DFT results

orthorhombic C₇H₁₆N₂O₉ [#18] by HSE => theoretical bandgap energy 5.15 eV
monoclinic C₁₀H₁₆O₂ [#4] by HSE => theoretical bandgap energy 6.18 eV